DFT results

At the DFT-r2SCAN level, TaNb3Pt [Cmmm] shows a mean distance from Nb to its 14 nearest neighbours of 3.027 Å.